First-principles data

When monoclinic KO$_{4}$Rh$_{2}$ [Pm] is calculated with DFT (r2SCAN), the formation energy is -1.16 eV per atom.
We ran DFT (r2SCAN) on hexagonal Cu$_{3}$Sb$_{4}$V$_{2}$ [P6$_{3}$/mmc] and found that its DOS(E$_{F}$) is 0.28 per eV per atom.
When monoclinic Hg$_{3}$Ni$_{3}$O$_{8}$Pd [C2/m] is calculated with r²SCAN+U, the magnetic moment per atom is 0.00 Bohr magnetons per atom.
When triclinic C$_{17}$H$_{18}$BrO$_{2}$P [P-1] is calculated with hybrid DFT (HSE06), the computed minimum direct energy gap is 4.86 eV and the computed band-gap energy (incl. SOC) is 4.73 eV.